When Ru2AlGe2 (P-4c2) is calculated with r2SCAN+rVV10, the formation energy is -0.3 eV per atom.

When BaFe2O4 (P63) is calculated with r2SCAN+U, the density is 4.61 g/cm³ and the energy above competing phases is 12 meV/atom. Experiment gives BaFe2O4 (hexagonal, P63/mmc) a density of 4.78 g/cm³ (298 K, X-ray).

When FeGa₂N₃ (I4̄m2) is calculated with r²SCAN, the formation energy is -0.4 eV per atom.

When Ca7Sn2Bi2 (R-3m) (temperature: 300) is calculated with r²SCAN, the lattice thermal conductivity in its best direction at 300 K by the Boltzmann equation in r2SCAN is 1.79 W/(m K), the mean lattice thermal conductivity with one isotope of each element at 300 K by the Boltzmann equation in r2SCAN is 1.65 W/(m K), the share of the heat-carrying phonons' scattering that is by four-phonon collisions at 300 K by the Boltzmann equation in r2SCAN is 6.4 %, the free path beyond which half of the heat is carried at 300 K by the Boltzmann equation in r2SCAN is 16.2 nm, the lattice thermal conductivity along a at 300 K by the Boltzmann equation in r2SCAN is 1.79 W/(m K) and the lattice thermal conductivity along b at 300 K by the Boltzmann equation in r2SCAN is 1.79 W/(m K).

We ran HSE06 on FeCrO3 (R32) (remark: without scattering by spins) and found that its lattice thermal conductivity along a at 300 K by the Boltzmann equation in HSE06 is 17.45 W/(m K), its lattice thermal conductivity along b at 300 K by the Boltzmann equation in HSE06 is 17.45 W/(m K), its lattice thermal conductivity along c at 300 K by the Boltzmann equation in HSE06 is 18.19 W/(m K), its mean lattice thermal conductivity with one isotope of each element at 300 K by the Boltzmann equation in HSE06 is 17.77 W/(m K) and its lattice thermal conductivity in its best direction at 300 K by the Boltzmann equation in HSE06 is 18.19 W/(m K).

We ran r2SCAN+rVV10 on the (101̄4) surface plane of Sn₂AsTe (R3̄m) and found that its work function is 4.6 eV.

We ran r2SCAN, for the best-conducting or the mean polarisation on YW₂O₆ (Pmc2₁) and found that its photon energy at which transitions between bands give an ε2 of 1 for the best-conducting or the mean polarisation is 0.34 eV.

We ran Boltzmann equation in PET-MAD, on a structure that the potential relaxed and DFT didn't on Li₃Al₄AsS₆ (R3) (temperature: 300) and found that its share of the lattice thermal conductivity that is tunnelling between modes at 300 K by the Boltzmann equation in a learned potential is 0.69 %, its share of the heat-carrying phonons' scattering that is by four-phonon collisions at 300 K by the Boltzmann equation in a learned potential is 8.3 %, its free path beyond which half of the heat is carried at 300 K by the Boltzmann equation in a learned potential is 241.8 nm, its lattice thermal conductivity along a at 300 K by the Boltzmann equation in a learned potential is 20.68 W/(m K), its lattice thermal conductivity along b at 300 K by the Boltzmann equation in a learned potential is 20.68 W/(m K) and its lattice thermal conductivity along c at 300 K by the Boltzmann equation in a learned potential is 19.25 W/(m K).

When HfZrAl6 (I4mm) is calculated with PBEsol, the magnetic moment is 0.0 μB per atom.

When CsTa3Te3 (P63/m) is calculated with rev-vdW-DF2, the density is 8.25 g/cm³, the energy above competing phases is 85 meV/atom and the states at Fermi level is 0.94 per eV per atom.

When Nb3V2O6 (P63/mcm) is calculated with r2SCAN+U, the volume is 11 Å³ per atom.

We ran r²SCAN on GaVO₄ (I4̄) and found that its electronic permittivity by r2SCAN is 2.80.

When SrCu₉Au₄ (P3̄1m) is calculated with r²SCAN, the density is 10.77 g/cm³, the energy above competing phases is 123 meV/atom, the cohesive energy is 3.68 eV/atom and the states at Fermi level is 0.30 per eV per atom.

When Nb₅GeSb₂ (I4/mcm) is calculated with r2SCAN+rVV10, the shear modulus is 93 GPa and the Young's modulus is 237 GPa.

When HfSnSe₄ (P4₁22) is calculated with r²SCAN, the shear modulus is 23 GPa and the Young's modulus is 58 GPa.

When CrVO4-type InPO₄ (Cmcm) is calculated with HSE06, the calculated band gap is 4.5 eV. In experiments on it, the band gap is 4.5 eV (orthorhombic).

When the (210) surface plane of Zr₂C (P4₂/mnm) is calculated with r²SCAN, the surface energy is 1.8 J/m².

When SiP₂S₆ (R3) is calculated with r2SCAN+rVV10, the density is 2.54 g/cm³ and the cohesive energy is 3.73 eV/atom.

When half-Heusler HfCoBi (gap: G0W0, wavelength: 365, period: 100, width: 30, height: 150) is calculated with r2SCAN with the gap of G₀W₀@r2SCAN, with independent particles, the film's refractive index n at 365 nm is 4.08 and the film's extinction coefficient k at 365 nm is 3.09.

We ran r²SCAN on Nb₂SiC (P6₃/mmc) and found that its formation energy is -0.6 eV per atom.

We ran r2SCAN+rVV10 on NaVMoO₆ (P1) and found that its shear modulus is 41 GPa and its Young's modulus is 104 GPa.

We ran r²SCAN on LaMgZnNbN₄ (P1) and found that its formation energy is -1.1 eV per atom.

When the (010) surface plane of ScTi₂N₃ (Immm) is calculated with r²SCAN, the surface energy is 1.4 J/m².

We ran strained cells' stresses (r2SCAN) on parsonsite (Pb₂UO₂(PO₄)₂) and found that its longitudinal modulus, as AMSET was given it is 76 GPa.